Calculated properties

- yttrium tetraboride in P4/mbm, tetragonal, La dopant on an Y site (La<sub>Y</sub>), substitution level 1/8: r2SCAN+SOC ΔE<sub>sub</sub> 0.4 eV
- ZrIr<sub>2</sub>In in P4/mmm, tetragonal, Y dopant on a Zr site (Y<sub>Zr</sub>), substitution level 1/8: BEEF-vdW (remark: doubtful: it includes the strain energy of another functional's geometry) ΔE<sub>sub</sub> -0.2 eV
- CsLiHgSe<sub>2</sub> in I-4m2, tetragonal, Mg dopant on a Li site (Mg<sub>Li</sub>), substitution level 1/5: MACE-MPA-0 (machine-learned potential) ΔE<sub>sub</sub> 0.1 eV
- ordered In<sub>0.25</sub>Ga<sub>0.75</sub>P<sub>0.5</sub>As<sub>0.5</sub> in Amm2, orthorhombic, Se dopant on an As site (Se<sub>As</sub>), substitution level 1/8: PET-OMat-S (machine-learned potential) ΔE<sub>sub</sub> -0.2 eV
- chalcopyrite zinc tin diarsenide in I-42d, tetragonal, Mg dopant on a Sn site (Mg<sub>Sn</sub>), substitution level 1/8: r2SCAN+rVV10 ΔE<sub>sub</sub> 0.4 eV
- Nb3CrAl2C2 in P3m1, In substituting for Al (15-fold site), 1 in 8: PET-OMAD-S (machine-learned potential) ΔE<sub>sub</sub> 0.5 eV
- VW2B2 in P4/mbm, Hf substituting for V, 1 in 6: LDA (remark: doubtful: it includes the strain energy of another functional's geometry) ΔE<sub>sub</sub> 1.2 eV
- Cd<sub>2</sub>Zn<sub>4</sub>S<sub>3</sub>Se<sub>3</sub> in Pm, monoclinic, Hg dopant on a Zn site (Hg<sub>Zn</sub>) (site 1 of 4), substitution level 1/8: PBEsol ΔE<sub>sub</sub> 1.1 eV